Computed values

We ran TASK on the Sb_S defect (site 2 of 2) in monoclinic ordered SnS1.5Se0.5 in C2 (substitution level 1/18) and found that its net μ_spin per cell is 1 Bohr magnetons and its largest single-site spin moment (m_max) is 0.402 Bohr magnetons. We ran HSE06 hybrid DFT on the Sr_Ca defect in hexagonal CaPd3Au2 in P6/mmm (substitution level 1/6) and found that its DOS within ~0.4 eV of EF is 0.342 states/eV per atom. When Li substituting for Ni in Cs2Ni3S4 in P63/mmc (1 in 12) is calculated with BLYP (remark: doubtful: the moment doesn't fit the electron count, so bands are partly filled on this k-mesh), the net μ_spin per cell is 0.838 Bohr magnetons and the largest single-site spin moment (m_max) is 0.236 Bohr magnetons. We ran MS-B86bl on the neutral Vac_Mo defect in orthorhombic ordered W0.75Mo0.25N in Pmn21 (32-site supercell, all Δμ = 0 relative to the elemental phases) (remark: doubtful: it includes the strain energy of another functional's geometry) and found that its defect formation enthalpy ΔHf is -2.3 eV. When the neutral Vac_Ca defect (next to 3 Al, 6 Ca and 5 Mg) in orthorhombic Ca3Mg2Al in Cmmm (36-site supercell, all Δμ = 0 relative to the elemental phases) is calculated with PET-OMat-S (machine-learned potential), the defect formation enthalpy ΔHf is 1.4 eV. We ran vdW-DF3-opt1 on a (0 1 0)-oriented surface of orthorhombic CoSn4 in Ccce (d_slab = 17.2 Å) and found that its WF is 4.4 eV. When orthorhombic HfTiSiGeO8 in Imm2 is calculated with SCAN, the atomic volume is 10 Å^3/atom. We ran DFT (PBEsol) on Nb3CrFe8 in Cm (remark: doubtful) and found that its DOS within ~0.4 eV of EF is 1.306 states/eV per atom, its spin polarisation of the electronic states near the Fermi level is -3.98 % and its largest single-site spin moment (m_max) is 2.330 Bohr magnetons. We ran HSE12 on the (100) surface of Sn4GeTe5 in I4 (9.8 Å film) and found that its ionization potential is 4.6 eV. When a thin (110)-oriented layer of ordered W0.5Mo0.5Pt2 (thickness ≈ 8 Å) is calculated with DFT (PBEsol), the WF is 5.1 eV. When a (1 0 0)-oriented surface of tetragonal MgZrSb in P4/nmm (d_slab = 10.8 Å) is calculated with DFT-LDA, the DOS within ~0.2 eV of EF is 0.530 states/eV per atom. When Hf3Ti5Ru2 in P1 is calculated with r2SCAN meta-GGA, the DOS within ~0.4 eV of EF is 1.038 states/eV per atom and the energy relative to the composition-weighted average of Ti4Ru and Hf4Ru in their I4/m forms is 24.40 meV/atom.